First-principles data

Fe5Ni3 (C222), +1% biaxial strain in the (001) plane / EAM (force field) (remark: doubtful: it relaxed to a cell whose proportions differ from the given one's by over 8%) / energy relative to the unstrained cell 3.753 meV/atom / mean in-plane stress, positive in tension 5.303 GPa